DFT results

## CsRbAu₂O₂ (space group Immm)
B3LYP results
theoretical bandgap: 3.02 eV

## IrNi₄, (100) surface slab, about 8 Å thick ({310} on the underlying cubic axes), with Pt for the outermost Ni
HSE06 results
remark: doubtful
work function Φ: 4.88 eV

## Hf₂MoPtSi₂ (space group Pmc2₁), gallium replacing silicon (site 1 of 2), 1 in 8
HSE06 results
average DOS within approximately ±0.4 eV of the Fermi level: 0.448 states/eV per atom

## TaIr (space group Pmma)
LDA results
average DOS within approximately ±0.4 eV of the Fermi level: 0.781 states/eV per atom